Simulation summary

HSE12 predicts that LaZn4 (space group I4/mmm, no. 139) (with the lattice vectors of LaAu4) has a DOS within ~0.2 eV of EF of 0.256 states/eV per atom. GGA-PBEsol predicts that ZrPd2In (space group Fm-3m) has a min. optical phonon freq. at Γ (imag. as negative) of 83.19 cm^-1. PET-OMat-S (machine-learned potential) gives ZrMoSi2 (space group Pmc21) a bulk modulus of 165 GPa. SevenNet-0 (machine-learned potential) gives LiHf4InC2 (space group P-6m2, no. 187) a min. optical phonon freq. at Γ (imag. as negative) of 26.37 cm^-1. HSE12 predicts that Ga3As2Sb (space group Cm, no. 8) has a volume of 24.7 Å^3/atom. GGA-PBEsol predicts that NiPtCl6 (space group R-3) has a volume of 19.7 Å^3/atom. r2SCAN meta-GGA gives YV2Ga2 (space group I4/mmm, no. 139) (at p = 10 GPa) a DOS within ~0.2 eV of EF of 0.851 states/eV per atom. r2SCAN+SOC gives Ti2AlSiGe (space group Imm2, no. 44) (with the lattice vectors of Hf2AlSiGe) a calculated band gap of 0.00 eV. SevenNet-l3i5 (machine-learned potential) predicts that Ba4Mg3ZnGe4 (space group I-42m) has an isotropic aggregate VS of 1.774 km/s and a Debye temperature ΘD from the average sound velocity of 190.4 K. PET-MAD-S 1.6+D3(BJ) (machine-learned potential) predicts that O1-NiO2 (space group P-3m1) has a Tr(κL)/3 at 300 K of 236.8 W/mK, a lattice thermal conductivity κ⊥ (normal to c) at 300 K of 351.4 W/mK, a lattice thermal conductivity in the c direction at 300 K of 7.561 W/mK and a κl,avg (300 K, no isotope scattering) of 282.1 W/mK. GGA-PBEsol predicts that Hf3ZrC4 (space group P-6m2) has an electron-phonon resistivity at 300 K of 12.6 μΩ-cm. r2SCAN meta-GGA predicts that Heusler Co2MnGa (space group Fm-3m) (-2% biaxial strain in the (111) plane) has a min. optical phonon freq. at Γ (imag. as negative) of 233.0 cm^-1.